First-principles data

[r²SCAN] K₃BP₂ (P4/mbm): bulk modulus = 19 GPa
[r²SCAN] Ba₈Sr₇Pb(O₂)₁₆ (P1): bulk modulus = 73 GPa
[r²SCAN] K₃BiO₃ (I4̄3m): bulk modulus = 29 GPa
[r²SCAN] NiPd3Ge4 (P21/m): bulk modulus = 140 GPa
[r²SCAN] YNi₃Rh₃As₄ (P6̄m2): bulk modulus = 178 GPa
[r²SCAN] La₃BiO₆ (Ia3̄): bulk modulus = 118 GPa
[r²SCAN] Y8As9S7 (Pm): bulk modulus = 84 GPa
[r²SCAN] cuprite dicopper oxide: bulk modulus = 127 GPa [experimental value: bulk modulus = 111.96 GPa (Cu2O type, adiabatic, Hill average from single-crystal elastic constants, ultrasonic pulse)]
[r²SCAN] Sr₄Ru₇Sb₈ (Pmma): bulk modulus = 78 GPa
[r²SCAN] Hf₁₀C₆As₅ (P6̄m2): bulk modulus = 181 GPa
[r2SCAN+rVV10] Ta2NiS6 (C2/m): bulk modulus = 48 GPa
[r²SCAN] Sr₆Mg₁₃Sb₁₃ (P3̄): bulk modulus = 39 GPa
[r2SCAN+rVV10] Cs₂Sc₆S₉ (P3̄1m): bulk modulus = 43 GPa
[r²SCAN] BaCoN (Pnma): bulk modulus = 54 GPa
[r²SCAN] Sr6SnO8 (Fm-3m): bulk modulus = 92 GPa
[r2SCAN+rVV10] PtV₅F₂₄ (P1̄): bulk modulus = 32 GPa
[r2SCAN+rVV10] Mg₅Al₂Te₈ (I4̄m2): bulk modulus = 34 GPa
[PBEsol] LiTi₂N₃ (Immm): bulk modulus = 219 GPa
[r²SCAN] Nb₂PSe₂ (R3̄m): bulk modulus = 39 GPa
[r2SCAN+U] Y₁₁GaW₁₂O₄₈ (P1): bulk modulus = 143 GPa
[r²SCAN] NbSi (Pnma): bulk modulus = 197 GPa
[r2SCAN+U] KLuCu₃Ni₃(P₂O₇)₄ (P2): bulk modulus = 113 GPa
[r²SCAN] HfRh₂Pt₆ (P3̄1m): bulk modulus = 247 GPa
[r2SCAN+U] BiFeO4 (Cmmm): bulk modulus = 177 GPa